First-principles data

ZnB2GeO6 (R-3) by r2SCAN+rVV10 => electron band mass 0.61 m_e
Be2Si2P3Sb (C2, monoclinic) by optB88-vdW => electron band mass 0.30 m_e
Rb2SnCl6 (P-3m1, trigonal) by r2SCAN-L => electron band mass 0.68 m_e
TaSe2H (R3m, rhombohedral) by rVV10 => electron band mass 0.59 m_e
ordered Li0.5Na0.5Cl (I-42d, tetragonal) by PBEsol => electron band mass 0.48 m_e
BaSn2S3 (P-3m1) by TM => electron band mass 0.24 m_e
Lu2CrO6 (I-42m) by PBEsol => electron band mass 1.40 m_e
Na4Ca4AsP3 (P-43m, cubic) by r2SCAN => electron band mass 0.61 m_e